Calculated properties

We ran r2SCAN on low-density amorphous InGaZnO₄ (mass density 4.75 g/cm³) containing an O_i defect (charge -2, as an oxide ion, with O bonded to Ga at 2.05 Å, Ga at 2.12 Å, Zn at 2.13 Å, In at 2.15 Å, In at 2.47 Å) (remark: a learned potential made the glass) and found that its largest harmonic vibrational wavenumber with only the defect atoms free to move is 479 cm⁻¹ and its Bader charge q_Bader of that O is -1.34 e.